DFT results

Formula & Symmetry & System & Theory & Remark & Result \\
\hline
MgZrAuAg & F-43m & - & WC & - & N(E) within ~0.2 eV of E$_F$ 0.440 states/eV per atom; avg. Fermi velocity v$_F$ 5.046 10⁵ m/s \\
Al$_3$NiAu$_2$Ti$_2$Hf & Amm2, #38 & in the HfTi$_2$Rh$_2$NiAl$_3$ lattice & AM05 & - & N(E) within ~0.2 eV of E$_F$ 0.695 states/eV per atom \\
Cu$_3$Ni & Pmmm, #47 & - & WC & - & N(E) within ~0.2 eV of E$_F$ 0.530 states/eV per atom; avg. Fermi velocity v$_F$ 4.687 10⁵ m/s \\
NbTaHfC$_3$ & Imm2, #44 & -1.5% [100] uniaxial strain, lateral dimensions fixed & BEEF-vdW & - & N(E) within ~0.2 eV of E$_F$ 0.299 states/eV per atom \\
V$_3$N & P6$_3$22, #182 & - & PBEsol+SOC & - & N(E) within ~0.2 eV of E$_F$ 1.131 states/eV per atom \\
Co$_2$ZrLaSi$_2$ & P$\bar{3}$m1, #164 & -3% (0001) biaxial strain & vdW-DF2 & - & N(E) within ~0.2 eV of E$_F$ 1.075 states/eV per atom; strain energy 18.23 meV atom⁻¹; average in-plane stress (σ$_{xx}$ + σ$_{yy}$)/2 (tensile > 0) -4.839 GPa \\
NiAlP & P6$_3$/mmc, #194 & - & DFT (LDA) & - & N(E) within ~0.2 eV of E$_F$ 0.484 states/eV per atom \\
kotulskite (PdTe) & P6$_3$/mmc, #194 & -1.2% (10$\bar{1}$0) biaxial strain & DFT-PBEsol & - & N(E) within ~0.2 eV of E$_F$ 0.505 states/eV per atom; avg. Fermi velocity v$_F$ 5.880 10⁵ m/s; free-carrier plasma energy averaged over all directions 5.949 eV; orientation-averaged ρλ product 9.989 10⁻¹⁶ Ω m²; strain energy 2.319 meV atom⁻¹; average in-plane stress (σ$_{xx}$ + σ$_{yy}$)/2 (tensile > 0) -1.520 GPa \\
GaAg$_2$Zr & I4/mmm, #139 & - & r²SCAN+SOC & - & N(E) within ~0.2 eV of E$_F$ 0.494 states/eV per atom; avg. Fermi velocity v$_F$ 4.709 10⁵ m/s \\
ordered YFe$_2$Si$_{1.5}$Ge$_{0.5}$ & Amm2, #38 & - & DFT-PBEsol & - & N(E) within ~0.2 eV of E$_F$ 0.946 states/eV per atom \\
Cu$_4$TiMg & F$\bar{4}$3m, #216 & - & SCAN & - & N(E) within ~0.2 eV of E$_F$ 0.491 states/eV per atom \\
Ti2IrSi3 & P4/mmm & on the lattice of Ru2IrSi3 & TM & - & N(E) within ~0.2 eV of E$_F$ 0.880 states/eV per atom \\
SrAgPt2Sn & I-4m2 & on the lattice of SrMgPt2Sn & DFT (LDA) & - & N(E) within ~0.2 eV of E$_F$ 0.480 states/eV per atom \\
Rh$_4$TaMg$_3$ & R$\bar{3}$m, #166 & - & rMS-RPBEl & - & N(E) within ~0.2 eV of E$_F$ 0.304 states/eV per atom \\
RhMn & Pmma, #51 & - & DFT-PBEsol & not the ground state; doubtful & N(E) within ~0.2 eV of E$_F$ 0.972 states/eV per atom; avg. Fermi velocity v$_F$ 3.463 10⁵ m/s \\
Ni$_2$V$_3$Nb & Fmm2, #42 & in the Ta$_3$NbNi$_2$ lattice & DFT-PBEsol & - & N(E) within ~0.2 eV of E$_F$ 1.345 states/eV per atom \\
ScWV4 & F-43m & - & WC & doubtful: the average over energy may be far from the value at the Fermi level itself, and can even change the other way & N(E) within ~0.2 eV of E$_F$ 1.877 states/eV per atom \\
ReTaS$_3$Te & P3m1, #156 & - & HSE06+D3(BJ) & - & N(E) within ~0.2 eV of E$_F$ 0.329 states/eV per atom; spin polarization P close to the Fermi level -40.69 %; polycrystalline shear modulus in the Voigt-Reuss-Hill approximation 25.86 GPa; polycrystalline Young's modulus (Hill) 68.91 GPa; elastic tensor component C$_{11}$ 136.6 GPa; elastic tensor component C$_{12}$ 95.01 GPa \\
ordered Ba$_{0.5}$Sr$_{0.5}$ZnSi & P$\bar{3}$m1, #164 & - & r²SCAN+SOC & - & N(E) within ~0.2 eV of E$_F$ 0.229 states/eV per atom \\
HfZrSe2Te2 & Cm & -3% biaxial strain in the (100) plane & optB88-vdW & - & N(E) within ~0.2 eV of E$_F$ 0.237 states/eV per atom \\
NbSiAs & P4/nmm, #129 & -1% (110) biaxial strain & hybrid DFT (HSE06) & - & N(E) within ~0.2 eV of E$_F$ 0.177 states/eV per atom; strain energy 4.373 meV atom⁻¹; average in-plane stress (σ$_{xx}$ + σ$_{yy}$)/2 (tensile > 0) -4.539 GPa \\
Ga$_2$AgPd$_2$Sc & P$\bar{3}$m1, #164 & - & DFT (LDA) & - & N(E) within ~0.2 eV of E$_F$ 0.442 states/eV per atom \\
GeSc$_2$STe$_3$ & R3m, #160 & - & hybrid DFT (HSE06) & - & N(E) within ~0.2 eV of E$_F$ 0.205 states/eV per atom \\
MgPdZn & Amm2 & - & OFR2 & - & N(E) within ~0.2 eV of E$_F$ 0.261 states/eV per atom \\
ordered In$_{0.8}$Al$_{0.2}$As$_{0.6}$Sb$_{0.4}$ & R3m, #160 & +1.5% biaxial strain parallel to (0001), zero out-of-plane strain & TM & - & N(E) within ~0.2 eV of E$_F$ 0.039 states/eV per atom \\
GaTa$_2$C MAX phase & P6$_3$/mmc, #194 & - & DFT-PBEsol & - & N(E) within ~0.2 eV of E$_F$ 0.379 states/eV per atom; total-energy difference E − E_R3m 0.57 meV atom⁻¹ \\
V$_2$Se & P4/nmm, #129 & in the V$_2$Te lattice & DFT (LDA) & - & N(E) within ~0.2 eV of E$_F$ 0.855 states/eV per atom \\
InAu$_3$ & P6$_3$/mmc, #194 & - & hybrid DFT (HSE06) & - & N(E) within ~0.2 eV of E$_F$ 0.298 states/eV per atom \\
ZnAgY$_4$ & P4/mmm, #123 & - & SCAN+rVV10 & - & N(E) within ~0.2 eV of E$_F$ 1.351 states/eV per atom \\
CuAgSb & F$\bar{4}$3m, #216 & -4.5% (001) biaxial strain & DFT (LDA) & - & N(E) within ~0.2 eV of E$_F$ 0.350 states/eV per atom; avg. Fermi velocity v$_F$ 9.230 10⁵ m/s \\
Lu$_4$NO$_3$ & Pm$\bar{3}$m, #221 & in the Sc$_4$NO$_3$ lattice & DFT (r2SCAN) & - & N(E) within ~0.2 eV of E$_F$ 0.214 states/eV per atom \\
AlCu$_3$S$_4$ & I$\bar{4}$2m, #121 & +2.25% axial strain in the [001] direction & DFT (LDA) & - & N(E) within ~0.2 eV of E$_F$ 0.675 states/eV per atom \\